First-principles data

Crystal & System & Theory & Vibrational frequency of O in the fixed host (lowest of three modes) [cm⁻¹] & Vibrational frequency of O in the fixed host (middle of three modes) [cm⁻¹] & Vibrational frequency of O in the fixed host (highest of three modes) [cm⁻¹] \\
\hline
subsurface O interstitial in Si/Ti-terminated C54-TiSi2(131) & axes a < b < c, the most weakly bound atom of an adsorbed layer of 9.5 O atoms/nm² (7 per cell), with the others left on the surface, most stable site up to 2.15 Å deep & rev-vdW-DF2 & 326 & 521 & 597 \\